Computed values

hexagonal MgPt₂Ga(101̄0) slab (space group P6₃/mmc), 11.0-Å-thick slab; HISS; calculated electronic band gap: 0.0 eV